First-principles data

otherwise H-terminated Si(110), band of the symmetric N-H stretch of NH2 bonded to Si (one mode per cell) at the reacting site after the step NH3(g) → NH2* + H* (at two bonded surface atoms (bare Si and bare Si)), 1.3 nm² supercell
functional: r2SCAN+rVV10
remark: not checked against measurements; this method's intensities are noisy on Si and Ge, and weak ones by twofold or more; the product may have lower forms
IR intensity per cell from the dynamic dipole normal to the surface: 1.7 km/mol

TiN(111), with a full layer of NH in the places of the next N, band of the bend of NH bonded to three Ti (the 2nd highest in wavenumber of 3 such; 10 modes per cell), 0.9 nm² cell
functional: PBEsol
remark: not checked against measurements; an idealized termination; less sure, as it couples to atoms that were held
IR intensity per cell from the dynamic dipole normal to the surface: 0.0 km/mol

β-Si3N4(0001) with surface densities of 6.0 nm⁻² for NH2 and 6.0 nm⁻² for NH, band of the symmetric N-H stretch of hydrogen-bonded NH2 bonded to Hf and Si (one mode per cell) at the reacting site after the step N-H* + Hf(OMe)4 → N-Hf(OMe)3* + MeOH, 1.5 nm² supercell
functional: rev-vdW-DF2
remark: not checked against measurements; the product may have lower forms
IR intensity per cell from the dynamic dipole normal to the surface: 11 km/mol

α-cristobalite SiO2(101) with 4.9 single silanols per nm², band of the Si-C stretch of CH3 bonded to Si (mixed with the skeletal bend at Si bonded to C, two N and O; one mode per cell) at the reacting site after the step O-H* + SiMe2(NMe2)2 → O-SiMe(NMe2)2* + CH4, 1.6 nm² cell
functional: PBEsol
remark: not checked against measurements; the product may have lower forms; rough, from few k-points
sum of the two in-plane components of the infrared intensity per cell: 170 km/mol